First-principles data

crystal	space group	system	functional	remark	D(E) averaged from about 0.2 eV below to about 0.2 eV above EF [states/eV per atom]
monoclinic PtNiGe₂	#11	(010) face, 3.6 Å film	PBEsol	-	0.505
hexagonal LiPd	#187	(112̄0) face, 6.9 Å film	PBEsol	doubtful	0.416